r2SCAN+rVV10 shifted to the HSE06 gap predicts that InCs3O3 (space group C2/m) has an onset of direct absorption at 1 per μm of 3.94 eV, a calculated onset above band gap of 0.26 eV, an onset of direct absorption at 10 per μm of 4.40 eV, a direct absorption at 589 nm of 0.00 per μm and an efficiency of an ideal solar cell 0.5 μm thick by direct absorption of 0.1 %. r2SCAN+rVV10 predicts that C12H18N4O6 (space group P2_1/c) has a distance to the next valence band of 0.00 eV. r²SCAN gives GaRh4Sr2Sb3 (space group P-4m2) a quadrupole coupling size (Ga) of 9.66 MHz and a highest NQR line (Ga) of 4.83 MHz. r²SCAN predicts that Li2CsBS3 (space group Pnma) has an electron density of states mass of 2.0 m_e, an effective density of conduction states at 300 K of 6.9e+19 per cm³, a distance to the next conduction band of 0.00 eV, a hole mass of 2.5 m_e, a hole density of states mass of 2.9 m_e and an effective density of valence states at 300 K of 1.2e+20 per cm³. r2SCAN+U predicts that Sr2Fe2F10·H2O (space group Cmce) has an electrons per atom (filled shells, F 2p) of 5.7 and a band centre from the valence band top (filled shells, F 2p) of -2.08 eV. r2SCAN+U+rVV10 predicts that Ti2HgI6 (space group C2/m) has a magnetisation of 0.062 T. r²SCAN predicts that Sc3MnSe6 (space group R-3) has a mean Bader charge (Mn) of 1.21 e, a mean Bader charge (Sc) of 1.80 e and a mean Bader charge (Se) of -1.10 e. r²SCAN predicts that Tb3Al (space group Pm-3m) has a colour CIELAB (L*) of 83, a colour CIELAB (a*) of 1, a colour CIELAB (b*) of 10 and a colour CIELAB (C*) of 10. HSE gives PbTe (space group P63/mmc) a calculated band gap of 1.52 eV. Measurements on PbTe (Fm-3m) find a band gap of 0.31 eV (direct). HSE gives C24H22O12P4Rb2 (space group P-1) a calculated least direct gap of 3.90 eV and a calculated band gap with spin-orbit coupling of 3.89 eV. r²SCAN gives AlCo5Ta2B2 (space group P4/mbm) a site moments (Ta) of 0.09 μB, a site moments (Al) of -0.03 μB and a site moments (B) of -0.03 μB. r²SCAN predicts that YMgRh2Si2 (space group P-3m1) has a states at the Fermi level of 0.38 per eV per atom. r2SCAN+rVV10 predicts that NbRbFr2Te4 (space group I-42m) has a field gradient Vzz (Fr) of -23.7 ×10²¹ V/m², a field gradient's asymmetry (Fr) of 0.34, a field gradient Vzz (Rb) of -5.74 ×10²¹ V/m², a field gradient's asymmetry (Rb) of 0.00, a quadrupole coupling size (Rb) of 18.5 MHz and a highest NQR line (Rb) of 9.26 MHz. r²SCAN predicts that InCoLa4Te (space group Cmcm) has an interband ε2 (0.5 eV) of 48, an interband ε2 (0.75 eV) of 34, an interband ε2 (1 eV) of 27, an interband ε2 (1.25 eV) of 23, an interband ε2 (1.5 eV) of 20 and an interband ε2 (2 eV) of 13. r2SCAN+rVV10 shifted to the HSE06 gap predicts that TlLiCsSb (space group R3m) has a refractive index at 589 nm (across c) of 4.05 and a refractive index at 589 nm (along c) of 2.97. r2SCAN+rVV10 predicts that Ta3K2Cl9 (space group C2/m) has a mean Bader basin volume (K) of 21.4 Å³, a mean Bader basin volume (Ta) of 13.8 Å³ and a mean Bader basin volume (Cl) of 29.0 Å³. r2SCAN shifted to the HSE06 gap gives PtGeTe (space group Pca2_1) a refractive index at 589 nm (along a) of 5.35, a refractive index at 589 nm (along b) of 5.68 and a refractive index at 589 nm (along c) of 5.37. r2SCAN shifted to the HSE06 gap predicts that Cs2LaAcO4 (space group P2/m) has a refractive index at 589 nm (perpendicular to the ab plane) of 1.90, a refractive index at 589 nm (along b) of 1.95 and a refractive index at 589 nm (along a) of 1.96. r²SCAN gives SrRhGa2 (space group Cmcm) a unscreened plasma energy of free electrons of 4.66 eV, a least unscreened plasma energy over polarisations of 3.12 eV, a lowest plasmon of 12.93 eV, a plasmonic quality −ε1/ε2 at 633 nm of 0.79, a sunlight absorbed by an opaque piece of 39 % and a daylight through a 10 nm film of 44 %. r²SCAN predicts that RhAg3F7 (space group Cm) has a resistivity times mean free path along worst axis of 112 ×10⁻¹⁶ Ω m² and a spin polarisation of current of -99 %. r²SCAN predicts that InZnPtSc (space group F-43m) has a mean Bader basin volume (Sc) of 10.8 Å³, a mean Bader basin volume (Pt) of 25.2 Å³, a mean Bader basin volume (Zn) of 16.1 Å³ and a mean Bader basin volume (In) of 18.0 Å³. r²SCAN gives Zr2Ba3O6 (space group I4/mmm) a bulk modulus of 100 GPa. HSE predicts that C14H22N8O12 (space group P-1) has a calculated band gap of 4.37 eV. r2SCAN+U gives 6H-Ru2NiBa3O9 a field gradient Vzz (Ni) of -0.54 ×10²¹ V/m², a field gradient's asymmetry (Ni) of 0.89, a quadrupole coupling size (Ni) of 2.12 MHz, a highest NQR line (Ni) of 1.19 MHz, a field gradient Vzz (Ru) of -0.96 ×10²¹ V/m² and a field gradient's asymmetry (Ru) of 0.25.